First-principles data

When tetragonal TlGaSe₂ [I4/mcm, no. 140] is calculated with DFT (r2SCAN), the E_f is -0.68 eV atom⁻¹.
When tetragonal Ni₄Al₅O [P4̄m2, no. 115] is calculated with DFT (r2SCAN), the E_f is -0.99 eV atom⁻¹.
We ran r2SCAN+rVV10 on monoclinic Lu₄SbAs₃H [Cm, no. 8] (spin polarization neglected) and found that its E_f is -1.24 eV atom⁻¹.
We ran SCAN on Ba2YAgO3Te [P-421m] and found that its E_f is -2.59 eV atom⁻¹.
When triclinic ZrAs₂O₇ [P1̄, no. 2] is calculated with DFT (r2SCAN), the E_f is -2.04 eV atom⁻¹.
When monoclinic Li₂Ni₂Ga₃ [C2/m, no. 12] is calculated with DFT (r2SCAN), the E_f is -0.29 eV atom⁻¹.
We ran r2SCAN+rVV10 on orthorhombic AgBeGaTe₃ [P2₁2₁2₁, no. 19] and found that its E_f is -0.29 eV atom⁻¹.
We ran DFT (r2SCAN) on cubic Ba₂BiInO₆ [Fm3̄m, no. 225] and found that its E_f is -2.14 eV atom⁻¹.
We ran DFT (r2SCAN) on MgHf5N6 [C2/m] and found that its E_f is -1.83 eV atom⁻¹.
When rhombohedral Ba₆BiSc(BO₃)₆ [R3̄, no. 148] is calculated with r2SCAN+rVV10, the E_f is -3.00 eV atom⁻¹.
When monoclinic Zn₇SnGe₈O₂₄ [Pm, no. 6] is calculated with r2SCANh, the E_f is -1.61 eV atom⁻¹.
When triclinic Sb₄(AsN₂)(N₃)₁₁ [P1, no. 1] is calculated with r2SCAN+rVV10, the E_f is 0.59 eV atom⁻¹.
We ran hybrid DFT (HSE06) on triclinic Li₂Ag₂Zn₂GeSiO₈ [P1, no. 1] and found that its E_f is -1.72 eV atom⁻¹.
When tetragonal Mg₅Pd₂Pt₄Tl [P4/mmm, no. 123] is calculated with DFT (PBEsol), the E_f is -0.68 eV atom⁻¹.
We ran DFT (r2SCAN) on triclinic CrZr₃₀TiO₁₅N₃₃ [P1, no. 1] and found that its E_f is -2.29 eV atom⁻¹.
We ran hybrid DFT (HSE06) on triclinic K₁₅Ga₇Al₈O₂₈(NH₂)F₃ [P1, no. 1] and found that its E_f is -2.27 eV atom⁻¹.